cubic Fe11Co5 intermetallic (Pm-3m, no. 221)
functional: DFT (r2SCAN)
V/N: 11.4 Å3/atom

monoclinic GaCuGeP3 (C2, no. 5)
functional: r2SCAN+rVV10
formation enthalpy: -0.23 eV/atom

La2SbTe2 (Ibam), (130) surface
functional: r2SCAN+rVV10
E_vac − EF: 3.88 eV

hexagonal molybdenum rhenium carbide MoRe4C3(0001) surface (P-6m2, no. 187)
functional: DFT (r2SCAN)
surface energy per unit area: 3.68 J/m^2

monoclinic In2Se2S(010) surface (Cc, no. 9)
functional: r2SCAN+rVV10
surface energy per unit area: 0.50 J/m^2

triclinic Zn2SnO6C (P-1, no. 2)
functional: r2SCAN+rVV10
D_calc: 5.66 g/cc
energy above the convex hull of competing phases: 82 meV per atom
cohesive energy: 4.81 eV/atom

BaAl2Ge (Pm)
functional: DFT (r2SCAN)
V/N: 25.0 Å3/atom

Gd2Cr2O7 (I41/a), couplings: orders-hse06, transition: Curie, tesla: 5
functional: HSE06 fit to orders, Monte Carlo
Curie temperature from HSE06 energy mapping: 89 K

orthorhombic lanthanum vanadium nitride La2VN3 (Immm, no. 71)
functional: DFT (r2SCAN)
bulk modulus: 155 GPa

triclinic In2PdSiSe6 (P-1, no. 2)
functional: r2SCAN+rVV10
D_calc: 5.33 g/cc
cohesive energy: 3.62 eV/atom

Fe5Pd (P4/nmm)
functional: DFT (r2SCAN)
highest magnetic moment on any atom: 3.14 Bohr magnetons
magnetization: 2.19 T
absolute DOS spin polarization at EF: 64 %
energy of the lowest non-ferromagnetic order relative to the ferromagnetic state: 39 meV per magnetic atom

trigonal terbium hydride TbH3 (P-3c1, no. 165)
functional: the RPA on two polymorphs
RPA correction to the energy relative to the starting structure: 0.0 meV per atom
RPA energy relative to the starting structure: 0.0 meV per atom

monoclinic platinum phosphide PtP2 (C2/c, no. 15)
functional: r2SCAN+rVV10
net spin moment: 0.00 Bohr magnetons per atom

monoclinic strontium scandium antimonide Sr3Sc3Sb4 (Cm, no. 8)
functional: DFT (r2SCAN)
remark: the magnetic order is undecided
highest magnetic moment on any atom: 0.27 Bohr magnetons
magnetization: 0.04 T
absolute DOS spin polarization at EF: 98 %
energy of the lowest non-ferromagnetic order relative to the ferromagnetic state: 2 meV per magnetic atom

NiCo3S4 (P-3m1)
functional: r2SCAN+rVV10
formation enthalpy: -0.48 eV/atom

BiSb2S5 (Ama2)
functional: r2SCAN+rVV10
calculated band gap: 1.27 eV